Computed values

At the HSE level, triclinic C₁₃H₂₀O₃ (space group No. 2) shows a theoretical least direct gap of 5.17 eV and a theoretical band gap with spin-orbit coupling of 5.11 eV.

According to r²SCAN, monoclinic Cu₂Ag₅Au₅ (space group No. 12) has a field gradient Vzz (Cu) of -0.41 ×10²¹ V/m², a field gradient's asymmetry (Cu) of 0.26, a quadrupole coupling size (Cu) of 2.21 MHz and a highest NQR line (Cu) of 1.12 MHz.

According to r²SCAN+rVV10, monoclinic Cs₃Pb₂PaTe₆ (space group No. 12) has a distance to the next valence band of 0.15 eV.

According to r²SCAN, orthorhombic CaYGa₆ (space group No. 25) has an interband ε2 (3 eV) of 17 and an interband ε2 (5 eV) of 6.1.

According to r²SCAN, SnRuS (space group P21/c) has an elastic constant (C44) of 45.3 GPa, an elastic constant (C55) of 46.9 GPa, an elastic constant (C66) of 56.2 GPa, an elastic constant (C15) of 16.1 GPa, an elastic constant (C25) of -23.7 GPa and an elastic constant (C35) of 1.6 GPa.

According to r²SCAN, monoclinic Ba₂PtAu₆Zn (space group No. 12) has an absorption of a small sphere in water (400 to 700 nm) of 21 μm²/μm³ and an absorption of a small sphere in water (700 to 1350 nm) of 7.9 μm²/μm³.

At the r²SCAN level, hexagonal ZrRuSi (space group No. 189) shows a states at the Fermi level per eV per atom of its element (Zr 4d) of 0.47, a states at the Fermi level per eV per atom of its element (Ru 4d) of 0.51 and a states at the Fermi level per eV per atom of its element (Si 3p) of 0.20.

At the r²SCAN level, tetragonal Ta₃Mn₂Fe (space group No. 123) shows a permittivity at 633 nm (ε1) of 17 and a permittivity at 633 nm (ε2) of 31.